Task: estimate the r2SCAN result for orthorhombic LaPdSn3 (space group Pmn2_1, no. 31).
Answer: size of the Pd NMR quadrupolar coupling CQ 69.6 MHz and highest Pd NQR frequency 20.9 MHz

Task: estimate the r2SCAN result for orthorhombic LaYNi2Al4 (space group Amm2, no. 38).
Answer: C11 155 GPa, C12 74.8 GPa, C13 51.5 GPa, C22 170 GPa, C23 51.0 GPa and C33 121 GPa